First-principles data

* tetragonal AuTl$_2$ (I4/mcm), (101) face, d$_{slab}$ = 6.7 Å: r2SCAN meta-GGA density of states within about 0.2 eV of the Fermi level 0.449 states/eV per atom
* trigonal AgCoSb$_2$ (P$\bar{3}$m1), (10$\bar{1}$0) face, d$_{slab}$ = 3.5 Å: DFT (PBEsol) density of states within about 0.2 eV of the Fermi level 1.171 states/eV per atom
* monoclinic CaLa$_5$ (C2/m), (010) face, d$_{slab}$ = 7.5 Å: DFT (PBE) density of states within about 0.2 eV of the Fermi level 1.871 states/eV per atom
* orthorhombic Ge$_4$ScV (F222), (110) face, d$_{slab}$ = 6.5 Å: DFT-LDA density of states within about 0.2 eV of the Fermi level 0.591 states/eV per atom
* Ge2SiC (P3m1): r2SCAN meta-GGA density of states within about 0.2 eV of the Fermi level 0.119 states/eV per atom
* BaSi (Cmcm), (100) surface, 5.0 Å film: PBE+D3 density of states within about 0.2 eV of the Fermi level 1.163 states/eV per atom
* As$_2$Ni, thin film exposing the (111) face, thickness ≈ 10 Å, Sb substituted for the outermost As: DFT (PBEsol) density of states within about 0.2 eV of the Fermi level 0.639 states/eV per atom
* LaIn3 (Pm-3m), (111) surface, 5.4 Å film: DFT (PBE) density of states within about 0.2 eV of the Fermi level 0.541 states/eV per atom